DFT results

At the r²SCAN level, LaRuGe (P4/nmm) shows a La 5d PDOS per atom integrated over occupied states of 2.2, a normalized first moment of the occupied La 5d projected density of states about EF of -2.06 eV, a La 4f PDOS per atom integrated over occupied states of 0.2, a normalized first moment of the occupied La 4f projected density of states about EF of -1.79 eV, a Ru 4d PDOS per atom integrated over occupied states of 7.4 and a normalized first moment of the occupied Ru 4d projected density of states about EF of -2.30 eV. According to r²SCAN, NbRhIrCu (F-43m) has a Nb 4d PDOS per atom integrated over occupied states of 4.1, a normalized first moment of the occupied Nb 4d projected density of states about EF of -3.81 eV, a Rh 4d PDOS per atom integrated over occupied states of 8.3, a normalized first moment of the occupied Rh 4d projected density of states about EF of -3.28 eV, an Ir 5d PDOS per atom integrated over occupied states of 8.0 and a normalized first moment of the occupied Ir 5d projected density of states about EF of -3.56 eV.